Calculated properties

Zr₁₆N₁₇ [P1̄]
functional: r2SCAN
density: 6.93 g/cm³
energy above competing phases: 6 meV/atom
cohesive energy: 7.14 eV/atom
states at Fermi level: 0.27 per eV per atom

SbO₂(OH)·H₂O [Pc]
functional: r2SCAN+D4
density: 4.45 g/cm³
energy above competing phases: 17 meV/atom

Ag₄Ca₄BAs₃S₁₂ [R3]
functional: r2SCAN
density: 3.31 g/cm³
energy above competing phases: 16 meV/atom
cohesive energy: 3.88 eV/atom

AgMgSiTe3 [P-31m]
functional: r2SCAN+rVV10
density: 5.50 g/cm³
cohesive energy: 3.26 eV/atom